Computed values

compound  space group  case  method  remark  theoretical bandgap energy [eV]
IrCo$_{2}$Ni  Pmmm  (110) slab, 8.4 Å film  r2SCAN meta-GGA  not the ground state  0.00